At the GGA-PBE level, the (100) surface of ZrTi2O [Cmmm] (4.7 Å film) shows an avg. NN distance rNN of 2.148 Å, a film thickness (nucleus to nucleus) of 2.616 Å and a shortest interatomic distance d_min of 2.075 Å.
At the GGA-PBEsol level, a 2D form of HfSn3S8 shows an avg. NN distance rNN of 2.555 Å, a thickness between the outermost atoms of 2.951 Å, a lattice constant a of 7.277 Å and an average distance between S and its 3 nearest neighbours of 2.565 Å.
At the GGA-PBE level, the (100) TiNbO4 surface [I-4m2, No. 119] (slab thickness = 3.9 Å) shows an avg. NN distance rNN of 1.879 Å, a film thickness (nucleus to nucleus) of 2.331 Å and a shortest interatomic distance d_min of 1.808 Å.
According to GGA-PBEsol, the (010) ordered NbW0.5Mo1.5 surface [Cmm2, No. 35] (slab thickness = 4.5 Å) has an avg. NN distance rNN of 2.565 Å, a film thickness (nucleus to nucleus) of 2.363 Å and a shortest interatomic distance d_min of 2.451 Å.
At the GGA-PBE level, the (100) Li2Mg surface [Cmcm, No. 63] (slab thickness = 12.2 Å) shows an avg. NN distance rNN of 2.868 Å, a film thickness (nucleus to nucleus) of 9.726 Å and a shortest interatomic distance d_min of 2.783 Å.
According to r²SCAN, the (11-20) ordered AlAs0.5Sb0.5 surface [P3m1, No. 156] (slab thickness = 12.5 Å) has an avg. NN distance rNN of 2.495 Å, a film thickness (nucleus to nucleus) of 11.39 Å and a shortest interatomic distance d_min of 2.401 Å.
At the GGA-PBEsol level, the (010) ordered Hf0.5Ti0.5O2 surface [Pc, No. 7] (slab thickness = 9.9 Å) shows an avg. NN distance rNN of 1.879 Å, a film thickness (nucleus to nucleus) of 9.331 Å and a shortest interatomic distance d_min of 1.763 Å.
At the GGA-PBE level, the (100) TiPdSi2 surface [Pmn21, No. 31] (slab thickness = 5.9 Å) shows an avg. NN distance rNN of 2.509 Å, a film thickness (nucleus to nucleus) of 4.170 Å and a shortest interatomic distance d_min of 2.460 Å.
According to r²SCAN+rVV10, a 2D form of α-tin monoxide [P4/nmm, No. 129] (layer number N = 1) has an avg. NN distance rNN of 2.221 Å, a thickness between the outermost atoms of 2.363 Å and a lattice constant a of 3.760 Å.
At the GGA-PBE level, the (100) TaMoN surface [P4/nmm, No. 129] (slab thickness = 7.7 Å) shows an avg. NN distance rNN of 2.116 Å, a film thickness (nucleus to nucleus) of 6.181 Å and a shortest interatomic distance d_min of 1.996 Å.
At the GGA-PBE level, the (0001) surface of Cu2Al3 [P-3m1] (15.2 Å film) shows an avg. NN distance rNN of 2.499 Å, a film thickness (nucleus to nucleus) of 13.71 Å and a shortest interatomic distance d_min of 2.445 Å.
At the GGA-PBEsol level, the (11-20) surface of Cs2GeCS [P-6m2] (5.4 Å film) (remark: doubtful: the cells may differ in a second way, such as a distortion that only some of them made, so their differences needn't come from the stated change) shows an avg. NN distance rNN of 2.722 Å, a film thickness (nucleus to nucleus) of 5.679 Å and a shortest interatomic distance d_min of 1.416 Å.
At the GGA-PBEsol level, the (100) surface of FeCo2Ni2 [C2/m] (10.6 Å film) shows an avg. NN distance rNN of 2.398 Å, a film thickness (nucleus to nucleus) of 9.666 Å and a shortest interatomic distance d_min of 2.354 Å.
According to GGA-PBEsol, the (111) surface of Au [Fm-3m] (9.4 Å film) has an avg. NN distance rNN of 2.878 Å, a film thickness (nucleus to nucleus) of 7.053 Å and a shortest interatomic distance d_min of 2.869 Å.
At the GGA-PBEsol level, the (010) TaWGe2Si2 surface [Amm2, No. 38] (slab thickness = 9.3 Å) shows an avg. NN distance rNN of 2.590 Å, a film thickness (nucleus to nucleus) of 7.484 Å and a shortest interatomic distance d_min of 2.518 Å.
According to GGA-PBE, the (010) Co3NiCu surface [Imm2, No. 44] (slab thickness = 5.3 Å) has an avg. NN distance rNN of 2.432 Å, a film thickness (nucleus to nucleus) of 3.550 Å and a shortest interatomic distance d_min of 2.379 Å.
According to GGA-PBE, the (111) fluorite-type cobalt disilicide surface (slab thickness = 9.3 Å) has an avg. NN distance rNN of 2.314 Å, a film thickness (nucleus to nucleus) of 7.695 Å and a shortest interatomic distance d_min of 2.298 Å.
According to rVV10, a sheet of GePtS2Se2 [P2/m] (2 layers) has an avg. NN distance rNN of 2.475 Å, a thickness between the outermost atoms of 8.482 Å and an average interlayer spacing of 5.580 Å.
At the GGA-PBE level, the (100) Cu5Al surface [C2/m, No. 12] (slab thickness = 19.0 Å) shows an avg. NN distance rNN of 2.564 Å, a film thickness (nucleus to nucleus) of 16.86 Å and a shortest interatomic distance d_min of 2.554 Å.
At the GGA-PBEsol level, the (001) facet of TiO2 (titanium dioxide) [Pnma, No. 62] (slab thickness = 18.1 Å) shows an avg. NN distance rNN of 1.832 Å, a film thickness (nucleus to nucleus) of 16.78 Å and a shortest interatomic distance d_min of 1.774 Å.
According to PBE+D3(BJ), a 2D form of Sb2SeTe2 [Pm, No. 6] (2 ML) has an avg. NN distance rNN of 2.938 Å, a thickness between the outermost atoms of 17.16 Å and an average interlayer spacing of 9.857 Å.
According to DFT-LDA, the (0001) Mo3InSe3 surface [P63/m, No. 176] (slab thickness = 11.1 Å) has an avg. NN distance rNN of 2.624 Å, a film thickness (nucleus to nucleus) of 8.972 Å and a shortest interatomic distance d_min of 2.452 Å.
At the GGA-PBE level, the (110) surface of CsKSnCl6 [F-43m] (7.4 Å film) shows an avg. NN distance rNN of 2.681 Å, a film thickness (nucleus to nucleus) of 6.838 Å and a shortest interatomic distance d_min of 2.445 Å.
At the GGA-PBE level, the (010) Ta2NbCN2 surface [Amm2, No. 38] (slab thickness = 9.2 Å) shows an avg. NN distance rNN of 2.059 Å, a film thickness (nucleus to nucleus) of 8.288 Å and a shortest interatomic distance d_min of 1.978 Å.
At the GGA-PBEsol level, the (100) LaTeF surface [P4/nmm, No. 129] (slab thickness = 10.6 Å) shows an avg. NN distance rNN of 2.652 Å, a film thickness (nucleus to nucleus) of 11.37 Å and a shortest interatomic distance d_min of 2.354 Å.
At the GGA-PBE level, the (10-11) Li2HfN2 surface [P-3m1, No. 164] (slab thickness = 7.5 Å) shows an avg. NN distance rNN of 1.941 Å, a film thickness (nucleus to nucleus) of 8.822 Å and a shortest interatomic distance d_min of 1.834 Å.
According to GGA-PBEsol, a slab model of the (110) surface of SiO2 (silica) (about 9 Å thick, with sulfur in place of the outermost oxygen) has an avg. NN distance rNN of 1.808 Å, a thickness between the outermost atoms of 9.492 Å and a nearest-neighbour distance from a substitution site to the rest of the slab of 2.119 Å.
According to GGA-PBE, the (10-10) Pb2SnSeTe2 surface [P-3m1, No. 164] (slab thickness = 7.8 Å) has an avg. NN distance rNN of 2.976 Å, a film thickness (nucleus to nucleus) of 7.274 Å and a shortest interatomic distance d_min of 2.860 Å.
At the r²SCAN level, the (11-20) wurtzite cadmium oxide surface [P63mc, No. 186] (slab thickness = 7.3 Å) shows an avg. NN distance rNN of 2.144 Å, a film thickness (nucleus to nucleus) of 5.567 Å and a shortest interatomic distance d_min of 2.119 Å.
According to GGA-PBEsol, the (010) SnIn surface [C2/m, No. 12] (slab thickness = 10.1 Å) has an avg. NN distance rNN of 3.155 Å, a film thickness (nucleus to nucleus) of 8.170 Å and a shortest interatomic distance d_min of 3.106 Å.
At the GGA-PBEsol level, the (110) surface of WCuAl4 [Cmme] (4.5 Å film) shows an avg. NN distance rNN of 2.496 Å, a film thickness (nucleus to nucleus) of 2.935 Å and a shortest interatomic distance d_min of 2.336 Å.
According to GGA-PBEsol, the (110) surface of CdSe [Fm-3m] (8.0 Å film) has an avg. NN distance rNN of 2.660 Å, a film thickness (nucleus to nucleus) of 6.233 Å and a shortest interatomic distance d_min of 2.653 Å.